With LDA on r2SCAN+rVV10 geometries, we obtain for a missing O atom at the 180° domain boundary on (11-20) in wurtzite-phase ZnO (armchair inversion domain boundary, supercell charge 0, wall cross-section 116 Å² per defect, wall advancing without bending) (remark: not checked against measurements) a barrier for the wall to step through the defect (easier direction) of 1.037 eV, a barrier for the wall to step through the defect (harder direction) of 1.038 eV, a highest overall climb for the wall to pass the defect (easier direction) of 1.146 eV, a highest overall climb for the wall to pass the defect (harder direction) of 1.146 eV and a barrier for the same area of wall without the defect of 1.039 eV.

With r2SCAN on r2SCAN+rVV10 geometries, we obtain for an O vacancy at the 180° domain wall on (010) in polar orthorhombic (Pca2₁) HfO2 (with the tetragonal pattern reversed and the polar layers in register, which is locally Pbca, at -2% biaxial strain across the polar axis, charge 0, defect at (0.25, 0.75, 0.25) of the non-polar parent's cell, 3-fold O site, one defect per 52 Å² of wall, wall moving with oxygen crossing the cation plane) (remark: not checked against measurements) a barrier for the wall to step through the defect (easier direction) of 0.642 eV, a barrier for the wall to step through the defect (harder direction) of 0.718 eV, a highest overall climb for the wall to pass the defect (easier direction) of 0.826 eV, a highest overall climb for the wall to pass the defect (harder direction) of 0.844 eV and a barrier for the same area of wall without the defect of 0.758 eV.